crystalline GaAs (F-43m) containing 6.25 C_As impurities per hundred As sites (1.4×10²¹ cm⁻³) (periodic dopants in charge state q = 0, undoped lattice parameters from r2SCAN, w/o SOC) was studied in LAK on r2SCAN geometries (remark: not checked against measurements), where its distance of EF below the VB edge equals 0.315 eV and its depth of the Fermi level below the CBM equals 1.442 eV.

the gas-phase EI fragmentation pathway SiH2FI + e⁻ → SiH2I + F⁺ + 2e⁻ was studied in CCSD(T)//ωB97X-D3(BJ) (remark: not checked against measurements), where its thermochemical threshold at 0 K equals 23.75 eV.

Within a collision-limit estimate on ωB97M-V//PBE0-D3(BJ), the gas-phase reaction BiHMe2 → BiMe2 + H (remark: not checked against measurements) is found to have a log10 of the upper limit to the high-pressure-limit rate constant (s⁻¹) at 200 °C of -10.7, a log10 of the upper limit to the high-pressure-limit rate constant (s⁻¹) at 300 °C of -6.0 and a log10 of the upper limit to the high-pressure-limit rate constant (s⁻¹) at 400 °C of -2.7.

RhZn (Pm-3m, cubic) was studied in RPBE (remark: not checked against measurements), where its ρ₀λ product (constant mean free path approximation) equals 7.59 ×10⁻¹⁶ Ω m².

Within scalar-relativistic r2SCAN, an isolated pair of neutral Sc and Sr atoms (lowest electronic state found, the interaction energy over the bare nuclei's repulsion) (remark: not checked against measurements) is found to have a φ(r = 0.25 Å) of 0.186, a φ(r = 0.3 Å) of 0.147, a φ(r = 0.35 Å) of 0.119, a φ(r = 0.4 Å) of 0.0941, a φ(r = 0.45 Å) of 0.0749 and a φ(r = 0.5 Å) of 0.0609.

Within RPBE//rev-vdW-DF2, EtCp(ads) + O(ads) → cyclo[C(CHCH3)CHCHCHCH](ads) + OH(ads) on Ru(10-11) is found to have an activation energy relative to the separately adsorbed reactants of 1.27 eV.

elemental silicon (Si) (Fd-3m, cubic) (sheared along [-1-12] on (111), cell otherwise free to relax) was studied in PBEsol, where its τ_true(γ = 21%) equals 10.6 GPa and its τ_true(γ = 22.9%) equals 10.8 GPa.

Within PBEsol, the band of the symmetric C-H stretch of CH3 bonded to Si (8 modes per cell) on α-cristobalite SiO2(101) with 4.9 Si-CH3 per nm² (1.6 nm² supercell) (remark: not checked against measurements; rough, from few k-points) is found to have an integrated IR absorption intensity per cell, summed over both in-plane polarisations of 1.0 km/mol.

Within HSE06-D3(BJ)//r2SCAN+rVV10, the reaction C2H5O* → C2H4 + OH* at a full inhibitor layer of ethanol (bound by EtOH + OH* → C2H5O* + H2O; 5.6 per nm²) on Cu native-oxide surrogate, Cu2O(100) with 5.6 bridging OH per square nanometer (1.43 nm² surface unit cell) (remark: r2SCAN+rVV10 missed its lab check on layers' densities and losses) is found to have an activation energy Ea of 3.10 eV, a reaction energy excluding product desorption of 0.67 eV, a reaction energy to the separated products of 0.98 eV and an E_des of the gaseous product of 0.31 eV.

the gas-phase dissociative electron attachment e⁻ + MoO(OH)2 → Mo(OH)2⁻ + O was studied in PBE0-D3(BJ)//ωB97X-D3(BJ) (remark: not checked against measurements; a ground state's spin is unsure), where its thermochemical threshold at 0 K equals 5.93 eV.

Within transition-state theory on rev-vdW-DF2//r2SCAN+rVV10, the reaction Mo(C6H6)2 → Mo(C6H6)* + C6H6 on amorphous Si3N4 with surface densities of 4.3 NH2 and 4.3 NH per nm² (surface cell area 1.16 nm², p = 10 Pa) (remark: this method missed its lab check on sticking probabilities; a lower path may exist; a structure isn't fully relaxed; its edge-sharing tetrahedra may be unusually reactive; one patch of a glass that a learned potential made; the saddle may be that of another motion; the slab has a lower form) is found to have a log10 of the net turnover frequency in s⁻¹ at 150 °C, neglecting competing reactions of -17.4, a log10 of the net turnover frequency in s⁻¹ at 250 °C, neglecting competing reactions of -14.1, a log10 of the net turnover frequency in s⁻¹ at 350 °C, neglecting competing reactions of -11.9 and a log10 of the net turnover frequency in s⁻¹ at 450 °C, neglecting competing reactions of -10.3.

Within HSE06 ΔSCF on r2SCAN geometries, a Sb substitutional on Ga in CuAu-I ordered InGaAs2 (In and Ga in alternate (001) planes (the real alloy is mostly random), charge +2, atom: Ga with 4 As at 2.46 to 2.53 Å, 4.2 Å from the defect) (remark: such values missed their lab check, which had only other elements; one k-point can split like atoms by about 0.3 eV) is found to have a Ga 2p BE shift vs. pristine crystal of 0.50 eV.

Within HSE06, interstitial Ag in beta-moly disilicide (remark: an unsure finite-size correction; a charge may not be stable; a lower state may be missing; less sure for a partly filled d or f shell; this method missed its lab check) is found to have a (+/-) CTL above the VBM of 0.47 eV and a (+/-) CTL below the CBM of 0.07 eV.

a theta-Al2O3 (001) slab model (space group C2/m, 4 cation layers, no substrate) (pristine surface, indexed using lattice parameters 11.8, 2.9 and 5.6 Å) was studied in r2SCAN+rVV10 (remark: not checked against measurements; it may have no barrier to the lower form; only metastable), where its cation layer 1–2 spacing (surface layer = 1, avg. of both sides) equals 2.690 Å and its cation layer 2–3 spacing (surface layer = 1, avg. of both sides) equals 2.829 Å.

Within LAK on r2SCAN geometries, an In atom (neighbours O at 2.10, 2.11, 2.13 and 2.14 Å; nearest metal In at 3.12 Å; 2.18 Å from the defect) with the most spin in its sphere at an O vacancy (charge +1; the missing O was bonded to 2 In, 1 Ga and 1 Zn; nearest metals Ga at 1.9 Å, Zn at 2.0 Å, In at 2.2 Å, In at 2.3 Å and In at 3.7 Å) in a-InGaZnO4 (cooling rate 270 K/ps) (remark: a learned potential made the glass; it may ionize in a larger cell; this form is never the stable one in HSE06) is found to have a s-orbital spin population in the atom's PAW sphere of 0.048 electrons, a p-electron spin moment of the atom within its PAW sphere of 0.021 electrons and a spin-up minus spin-down d occupation in the atom's PAW sphere of 0.004 electrons.

Within ωB97X-D3(BJ), the product adduct in the gas-phase ligand-exchange reaction of WF6 with Al(CH3)3 to give W(CH3)F5 and Al(CH3)2F (spin singlet) is found to have a d(W–F) for the bond broken by the reaction of 2.11 Å, a bond order (Mayer) of the W–F bond broken on going from reactants to products of 0.45, a d(Al–C) for the bond broken by the reaction of 4.28 Å, a bond order (Mayer) of the Al–C bond broken on going from reactants to products of 0.00, a r_W–C (bond formed during the reaction) of 2.12 Å and a Mayer bond order of the W–C bond formed in the reaction of 1.09.

the elementary step SiI2* → SiI* + I* over the silicon-terminated (021) facet of C49-phase TiSi2 (axis convention a < c < b) was studied in r2SCAN+rVV10//rev-vdW-DF2 (remark: not checked against measurements; an adsorbate has partly split), where its ΔrE for separately adsorbed species equals -1.04 eV.

Within HSE06, wurtzite-structure Al0.75Sc0.25N with 4.17% of its cation sites occupied by Gd (fully relaxed Al34Sc12Gd2N48 supercell, one special quasi-random structure) (remark: the same calculation in r2SCAN+rVV10 missed its lab check) is found to have a k_t² of 15.6 %.

Within r2SCAN, an O atom (bonded to 1 In, 1 Ga and 1 Zn; 2.45 Å from the defect) at interstitial H (charge +1; as a hydroxyl; nearest metals Zn at 2.6 Å, In at 2.6 Å, In at 2.6 Å, Zn at 3.0 Å and Ga at 3.0 Å) in amorphous indium gallium zinc oxide with an atomic ratio of In:Ga:Zn = 2:1:1 (remark: not checked against measurements; a learned potential made the glass; without the cell's charged background, about 0.2 eV higher per unit of positive charge; with the core hole its sign may differ) is found to have an O 1s XPS binding energy shift (initial-state approximation) referenced to the mean of all O sites in the defect-free film of 0.37 eV and an initial-state chemical shift of the O 1s XPS binding energy from the same atom's defect-free value of 0.18 eV.

bare TaC(100) with adsorbed AlMe2Cl (molecular adsorbate, areal density 0.78 nm⁻²) was studied in r2SCAN+rVV10, where its shortest bond length between an Cl atom of the adsorbate and an Ta atom of the surface equals 2.66 Å, its shortest bond length between an C atom of the adsorbate and an Ta atom of the surface equals 2.61 Å, its shortest bond length between an Al atom of the adsorbate and an C atom of the surface equals 2.03 Å, its largest change in aluminum-chlorine bond length on adsorption equals 0.135 Å and its largest change in aluminum-carbon bond length on adsorption equals 0.078 Å.

Within PBEsol, a rutile cell of 8 TiO2 formula units with 2 Ti replaced with Nd and 1 O atom removed (most stable of the configurations tested, unstressed P1 structure, axes as in ideal rutile with a ≤ b) (remark: not checked against measurements; the rutile cell is partly reconstructed) is found to have a lattice constant a of 5.074 Å, a unit cell parameter b of 5.078 Å, a lattice parameter c of 3.027 Å, a cell volume divided by the number of formula units of 37.91 Å3 and a max(abs(α − 90°), abs(β − 90°), abs(γ − 90°)) of 12.9 deg.

Within PBE0-D3(BJ)//ωB97X-D3(BJ), the gas-phase ion-pair dissociation e⁻ + SnOBr → SnO⁺ + Br⁻ + e⁻ (remark: not checked against measurements) is found to have a thermochemical threshold at 0 K of 7.76 eV.

wurtzite Al0.67Sc0.33N with C and O substituting for 4.17% and 4.17% of the anions, respectively (fully relaxed Al32Sc16C2N44O2 supercell, one special quasi-random structure) was studied in r2SCAN+rVV10, where its mean Z*⊥(O), perpendicular to c equals -2.41 e, its mean transverse (Born) effective charge Z*T of O for displacement and polarization along c equals -2.48 e, its mean Z*⊥(C), perpendicular to c equals -2.54 e and its mean transverse (Born) effective charge Z*T of C for displacement and polarization along c equals -3.43 e.

Within r2SCAN-D4/SMD//B3LYP-D4, aqueous-phase Si–O bond scission in the SiO2 cluster model Si(OSiH3)2(OH)-OSiH3 by CH3COOH (associative attack at 1 molar etchant, with 3 more water molecules included explicitly) (remark: this method missed its lab check; the change with temperature is unreliable) is found to have a log10 of the reaction rate per bond in 1/s from the Eyring equation at 80 °C with 1 M etchant of -0.4.

the gas-phase dissociative ionization e⁻ + SeMe2 → SeMe⁺ + CH3 + 2 e⁻ was studied in ωB97M-V//ωB97X-D3(BJ) (remark: not checked against measurements), where its thermochemical threshold at 0 K equals 11.44 eV.

the gas-phase dissociative electron attachment e⁻ + ZnMe(OSiH3) → Zn(OSiH3)⁻ + CH3 was studied in B2GP-PLYP-D3(BJ)//ωB97X-D3(BJ) (remark: not checked against measurements), where its thermochemical threshold at 0 K equals 1.17 eV.

cleavage of the SiF3–NH2 bond in gas-phase SiF3(NH2) was studied in r2SCAN-D4//ωB97X-D3(BJ) (remark: not checked against measurements), where its BDE(0 K) equals 4.80 eV.

Within ωB97M-V//ωB97X-D3(BJ), the gas-phase dissociation Ag(PH3)⁻ (in loosely held pieces) → Ag⁻ + PH3 (remark: not checked against measurements) is found to have a dissociation energy D_0 of 0.14 eV.

A Si substitutional on N in InAl7N8 (Cm, monoclinic) (chemically ordered alloy, 2a site, 4 Al neighbors, mean bond length 1.94 Å) was studied in r2SCAN (remark: the spin is unsure), where its unpaired-spin count for q = +5 equals 0.0, its unpaired-spin count for q = +1 equals 2, its unpaired-spin count for q = 0 equals 1, its unpaired-spin count for q = -1 equals 0.0, its local magnetic moment on the Si atom in charge state +1, within its PAW sphere equals 0.45 Bohr magnetons and its local magnetic moment on the Si atom in charge state 0, within its PAW sphere equals 0.22 Bohr magnetons.

the reaction vtms* → Si(CH3)2(CHCH2)* + CH3* on Cu(111) (vtms: vinyltrimethylsilane, SiC5H12) was studied in harmonic transition-state theory on r2SCAN+rVV10//rev-vdW-DF2 (remark: the same calculation in rev-vdW-DF2 missed its lab check on barriers), where its log10(kf/s⁻¹) at 200 °C equals -1.9, its log10(kf/s⁻¹) at 300 °C equals 0.6, its log10(kf/s⁻¹) at 400 °C equals 2.3, its base-10 logarithm of the per-site reverse rate constant in s⁻¹ at 300 °C and unit coverages equals 1.6 and its log10 of the reaction probability per gas-surface collision at 300 °C equals -9.2.

wurtzite GaN with Y on 33.3% of the cation sites ((0001) film at +3% biaxial strain, one quasi-random Ga32Y16N48 cell) was studied in HSE06 on r2SCAN+rVV10 geometries (remark: this method missed its lab check), where its theoretical VBM–CBM gap (counting any defect levels) equals 2.66 eV.

The etch step *RhCl + *Cl → RhCl2(g) (the Rh is an adatom, and takes Cl from the terrace) on Rh(111) + 1.0 Cl nm⁻² (terrace) (surface unit cell of 0.99 nm²) was studied in rev-vdW-DF2//r2SCAN+rVV10 (remark: not checked against measurements; a higher saddle may lie on the way; its electronic state is in doubt; r2SCAN+rVV10's magnetism here may be an artefact), where its activation energy barrier equals 0.09 eV and its transition-state energy relative to the adsorbed products equals 0.27 eV.